{"compound": "clean anatase-TiO2(101) slab", "system": "I atom (bonded to Hf) of intact adsorbed HfI4, adsorbate coverage of 0.86 per nm²", "method": "r²SCAN ΔSCF on r²SCAN+rVV10 geometries", "remark": "not checked against measurements", "chemical shift ΔE_b of the iodine 3d5/2 binding energy relative to iodine bonded to hafnium in HfI4 vapour [eV]": -2.62, "ΔBE_initial(I 3d5/2) vs. I bonded to Hf in HfI4(g) [eV]": -1.36, "I 3d5/2 BE shift due to final-state effects, referenced to I bound to Hf in HfI4 vapor [eV]": -1.26}
{"compound": "amorphous SiO2 with 4.1 Si-CH3 per nm²", "system": "C atom (in C11H20O2; bonded to 3 H and C; one of 6 alike) of reacted 2,2,6,6-tetramethyl-3,5-heptanedione (enol) (turned into C12H23O2 (with CH3 from the slab, on Si)), coverage 0.34 per nm²", "method": "r²SCAN ΔSCF on r²SCAN+rVV10 geometries", "remark": "not checked against measurements; one small patch, and a learned potential made the glass; other products may be lower", "core-level C 1s binding-energy shift (relative to C bonded to 3 H and C in gaseous Hthd, a mean over 6 such atoms) [eV]": -1.08, "initial-state part of the C 1s shift (relative to C bonded to 3 H and C in gaseous Hthd, a mean over 6 such atoms) [eV]": -0.40, "final-state (screening) part of the C 1s shift (relative to C bonded to 3 H and C in gaseous Hthd, a mean over 6 such atoms) [eV]": -0.68}
{"compound": "hydroxylated (010) surface of β-Ga2O3 with terminal and bridging OH densities of 5.8 and 5.8 nm⁻², respectively", "system": "reaction O-Sn(iPr)(NMe2)2* + H2O → O-Sn(iPr)(NMe2)(OH)* + HNMe2 (co-reactant's ligand exchange; following O-H* + Sn(iPr)(NMe2)3 → O-Sn(iPr)(NMe2)2* + HNMe2; the grafted Sn is bonded to one O and two OH of the surface), 1.37 nm² slab cell", "method": "transition-state theory on r²SCAN+rVV10", "remark": "this method missed its lab check on barriers; a barrierless path may exist; a higher saddle may lie on the way; the barrier may be largely the molecule's release from another site; the products lie above the transition state; the reference surface relaxed to a lower form", "log10 of the gas-surface reaction rate in s⁻¹ per free site at a reactant gas pressure of 1 Torr and 200 °C": 2.8, "log10 of the gas-surface reaction rate in s⁻¹ per free site at a reactant gas pressure of 1 Torr and 300 °C": 2.5, "log10 of the gas-surface reaction rate in s⁻¹ per free site at a reactant gas pressure of 1 Torr and 400 °C": 2.3, "log10[k(100 °C)/s⁻¹], starting from the adsorbed state": 0.9, "log10[k(200 °C)/s⁻¹], starting from the adsorbed state": 3.3, "log10[k(300 °C)/s⁻¹], starting from the adsorbed state": 4.9}
{"compound": "hexagonal lanthanum(III) oxide", "system": "zirconium–hydrogen complex (Zr_La–H_i), charge +1, spin 1/2, about C1 symmetry, nucleus: Zr with 5 O at 2.05 to 2.22 Å and 1 H at 2.42 Å, part of the defect, 2.42 Å from the atom with the most spin", "method": "PBEsol on HSE06 geometries", "remark": "hardly checked against measurements for such a metal; this charge is never the stable one; much of the isotropic part may be the PAW potential's error; the isotropic part is numerically unsure by about 3 MHz; the orbital term is left out, and may be large; the isotropic part lacks core polarization", "⁹¹Zr isotropic hyperfine coupling constant [MHz]": -187}